Calculated properties

GeS₂ (germanium disulfide) [I4₁/acd] by HSE -> calculated least direct gap 3.53 eV, calculated band gap with spin-orbit coupling 3.53 eV, density 2.83 g/cm³, energy above competing phases 16 meV/atom; vs observed: GeS2 (orthorhombic, Fdd2): density = 2.94 g/cm³ (287 K); GeS2 (phase not stated): band gap = 3.4 eV
Y2Be2SiO7 [C2/c] by HSE -> calculated least direct gap 5.85 eV
KCu2ScAl2Si2O12 [P-1] by r2SCAN+U -> calculated least direct gap 1.35 eV
Al₆InAg₂₄GdF₄₈ [P1] by HSE -> calculated least direct gap 2.82 eV